## α-MoSi2 (I4/mmm), -2.4% uniaxial strain along [001]
PET-MAD-S 1.6 (machine-learned potential) results
lowest optical phonon frequency at Γ (imaginary shown as negative): 275.2 cm^-1

## Ga₂AlN₃ (P3m1, #156), [112̄0] axis strained uniaxially by -2.4%
LDA results
lattice parameter a: 3.130 Å
c: 15.31 Å
calculated density: 5.420 g/cm3
average nearest-neighbour interatomic distance: 1.894 Å
distance from gallium to the closest atom in its first coordination shell: 1.906 Å
longest Ga bond length in the first coordination shell: 1.938 Å

## NbSiC₂ (P4̄m2, #115)
PBE results
volume: 12.5 Å3/atom

## FeNiO2 (P4/mmm), -1.5% biaxial strain in the (001) plane
PBEsol results
DOS near E_F (about ±0.2 eV): 1.020 states/eV per atom
average Fermi velocity: 1.911 10⁵ m/s
spin polarization P close to the Fermi level: -55.43 %
largest on-site spin moment: 3.717 Bohr magnetons
total energy per atom referenced to zero strain: 2.670 meV per atom
avg. in-plane stress (+ = tension): -3.012 GPa

## VPd₂Te₄Se₂ (P3m1, #156)
PBE+D3(BJ) results
DOS near E_F (about ±0.2 eV): 0.591 states/eV per atom
spin polarization P close to the Fermi level: 49.11 %
largest on-site spin moment: 1.625 Bohr magnetons

## titanium orthosilicate (TiSiO₄) (Cmmm, #65), (001) in-plane biaxial strain of +1.5%
vdW-DF-cx results
theoretical direct gap E_g,dir: 1.077 eV

## SnSi₃O₈ (Pmmm, #47)
PBEsol results
lattice parameter a: 2.816 Å
unit-cell parameter b: 6.159 Å
c: 6.214 Å
calculated density: 5.099 g/cm3
average nearest-neighbour interatomic distance: 1.806 Å
distance from silicon to the closest atom in its first coordination shell: 1.713 Å

## AuLiGa₂ (Fm3̄m, #225)
PBE results
volume: 16.5 Å3/atom

## platinum diselenide (PtSe₂), two-dimensional structure, strained +1.2% along both in-plane axes
GFN1-xTB (tight binding) results
total energy per atom referenced to zero strain: 2.501 meV per atom
avg. in-plane σ_2D (tension > 0): 0.828 N/m

## Ga₃AlN₄ (P3m1, #156)
PBEsol results
harmonic mean of the directional hole effective masses: 0.541 m_e

## CdSiN2 (R3m), at 4 GPa
MACE-MPA-0 (machine-learned potential) results
volume: 12.2 Å3/atom

## Fe₂PtNi (C2/m, #12)
PBE results
magnetic moment: 1.62 μB per atom